Simulation summary

HSE06 on r2SCAN+rVV10 geometries run on 180° domain wall on (010) in polar orthorhombic (Pca21) ZrO2, with the tetragonal pattern reversed and the polar layers shifted by half a cell, at -1% biaxial strain across the polar axis (remark: not checked against measurements; the cell's two walls differ) finished: domain wall energy per unit area = 274.7 mJ/m², barrier for the whole wall to move one step, with oxygen staying in its cation tetrahedron = 347.7 mJ/m²